r2SCAN+rVV10 run on B2O6Pb3 (C2/m, #12), (001)-oriented surface finished: semilocal electron affinity χ = E_vac − E_C = 2.21 eV, semilocal IP = 5.26 eV
r²SCAN run on InAlN2 (Pna21), (100) surface finished: semilocal electron affinity χ = E_vac − E_C = 3.76 eV, semilocal IP = 5.84 eV